- Li2GeF6 (P4_2/mnm), (001) face, 8.8 Å thick: PBEsol valence band maximum below the vacuum level 8.38 eV